DFT results

crystal; symmetry; method; optical dielectric constant; refraction index; n_max − n_min; reflectance in the transparent region below the gap; electronic polarizability [Å³ per formula unit]
C5H5Cs; Pnma; DFT-HSE06; 2.81; 1.68; 0.039; 0.064; 12.0
barium hexahydroxocuprate(II); P2₁/c, No. 14; DFT-HSE06; 2.99; 1.73; 0.032; 0.071; 15.5